Calculated properties

Sc3Sn4B (P-1) / r2SCAN meta-GGA / magnetization M 0.00 μB per atom